| formula | case | method | remark | shear domain-wall energy per unit length in the FK model [eV/nm] | γ_DW (tensile, Frenkel-Kontorova) [eV/nm] | tensile soliton width (Frenkel-Kontorova model) [nm] |
|---|---|---|---|---|---|---|
| antiparallel bilayer PtS2 sliding from AbC AcB to AbC BaC stacking | under a vertical pressure of 4 GPa, sites lettered from the bottom, anions in capitals | r2SCAN+rVV10 | not checked against measurements | 1.405 | 2.337 | 3.53 |